formula, space group, functional, result
Nb7Bi, Im-3m, r²SCAN, compression modulus 173 GPa
Br₂CeO, P6₃/mmc, HSE06+D3, E_f -2.38 eV atom⁻¹